{"compound": "ZrTa5C6", "space_group": "C2/m", "system": "dilute As solute", "method": "DFT-r2SCAN", "heat of solution of arsenic on the carbon sublattice [eV]": 2.90, "E_sol(As_C) at the solubility limit [eV]": 3.71, "volume change per As atom substituting for C [Å^3]": 13.7}